DFT results

NiSe4W in P2/c, No. 13 (-0.75% [100] uniaxial strain) was studied in r2SCAN, where its cell parameter a equals 5.391 angstrom, its lattice parameter b equals 6.992 angstrom, its unit-cell edge length c equals 6.116 angstrom, its crystal density equals 8.047 g/cm3, its nearest-neighbor distance averaged over all atoms equals 2.423 angstrom and its shortest Ni–neighbor distance in the first coordination shell equals 2.405 angstrom.
Within LDA, Pb2SeSrTe2 in Immm, No. 71 is found to have an average volume per atom of 32.0 Å^3/atom.
Within r2SCAN, Co2CrMnZr2 in Cmcm, No. 63 (under biaxial strain of +1.5% in the (100) plane) (remark: doubtful: it relaxed to a cell whose proportions differ from the given one's by over 8%) is found to have a magnetic moment of 1.14 Bohr magnetons per atom.
C14H24CoN2O15As4 in C2/c, No. 15 was studied in PBEsol+SOC, where its magnetic moment equals 0.05 Bohr magnetons per atom.
CsPbInCl6 in P312 (-1.5% biaxial strain in the (0001) plane) was studied in DSH, where its calculated minimum direct energy gap equals 6.531 eV.
Se5Ta2 in Pmmn, No. 59 was studied in HSE06+D3, where its calculated electronic band gap equals 1.48 eV.
Within r2SCAN, Al4Pd5Y in P4/mmm, No. 123 is found to have a crystal density of 7.831 g/cm3, a nearest-neighbor distance averaged over all atoms of 2.667 angstrom, a cell parameter a of 3.109 angstrom, a unit-cell edge length c of 15.99 angstrom and an average distance from the Y site to its 14 nearest neighbors of 3.139 angstrom.
Within SevenNet-l3i5 (machine-learned potential), Au7Co in Fm-3m, No. 225 (at the lattice parameters of Ir7Co) is found to have a Hill-averaged shear modulus G_H of 66.87 GPa, an E_Hill of 189.0 GPa, a single-crystal elastic constant C11 of 405.7 GPa, a single-crystal elastic constant C12 of 343.8 GPa, a single-crystal elastic constant C44 of 111.3 GPa and a Poisson's ratio (Voigt–Reuss–Hill average) of 0.414.
GaGeZn2 in Pmma, No. 51 was studied in MACE-MPA-0 (machine-learned potential) (remark: doubtful: it relaxed to a cell whose proportions differ from the given one's by over 8%), where its E_form equals 0.07 eV atom⁻¹.
Within r2SCAN, GeSi5 in P3m1, No. 156 (+1.2% [11-20] uniaxial strain) is found to have a calculated electronic band gap of 0.34 eV.
Ba2AlNbO6 in Fm-3m was studied in LDA, where its calculated electronic band gap equals 3.12 eV.
Within r2SCAN, AsBN4Si in R3, No. 146 is found to have an average volume per atom of 12.9 Å^3/atom.
Within MACE-MPA-0 (machine-learned potential), Ni7PdAl4 in Pm (remark: without LO-TO splitting) is found to have a highest-frequency Γ mode without LO–TO splitting of 337 cm-1.
CrIr6Ta in P4/mmm, No. 123 was studied in PBEsol (remark: without LO-TO splitting), where its highest-frequency Γ mode without LO–TO splitting equals 220 cm-1.
RuO4 in C2/c (at 1.5 GPa) was studied in PET-MAD-S 1.6+D3(BJ) (machine-learned potential), where its average volume per atom equals 14.0 Å^3/atom.
Within vdW-DF3-opt2, ClIMg4P2 in R-3m, No. 166 (remark: doubtful: it includes the strain energy of another functional's geometry) is found to have an E_form of -1.02 eV atom⁻¹.